Simulation summary

Rb2Cu2SSe (space group Amm2) by LDA -> formation energy -0.7 eV per atom
half-Heusler MgPtSb (space group F-43m, cubic) by WC -> atomic volume 21 Å³ per atom
rhombohedral CsBrCl2 (space group R-3m, rhombohedral) by PET-MAD-S 1.6 (machine-learned potential) -> polycrystalline shear modulus in the Voigt-Reuss-Hill approximation 6.57 GPa, Hill-averaged Young's modulus 16.70 GPa, elastic stiffness constant C11 23.65 GPa, elastic stiffness constant C12 9.19 GPa, elastic stiffness constant C13 2.40 GPa, elastic stiffness constant C33 34.00 GPa
monoclinic In4N3Sb (space group Pm, monoclinic) by AM05 -> density of states N(E) averaged over approximately EF ± 0.2 eV 0.153 states/eV per atom
tetragonal Hf2TaVC4 (space group I4/mmm, tetragonal), at the lattice parameters of Hf2TaNbC4 by r²SCAN -> density of states N(E) averaged over approximately EF ± 0.2 eV 0.412 states/eV per atom
orthorhombic HfTi2PtAu2Al3 (space group Amm2, orthorhombic) by r²SCAN -> mass per unit volume 10.26 g/cc, average nearest-neighbor distance 2.595 angstrom, lattice parameter a 4.015 angstrom, unit-cell edge length b 11.54 angstrom, c lattice constant 6.599 angstrom, Pt-site bond length averaged over the 9 nearest neighbours 2.634 angstrom
rhombohedral ScCuTe2 (space group R3m, rhombohedral) by PBEsol (remark: without LO-TO splitting) -> highest-frequency Γ mode without LO–TO splitting 261 cm^-1
monoclinic Cs2Ag2ThS4 (space group C2/m, monoclinic) by HSE06 -> calculated energy band gap 2.4 eV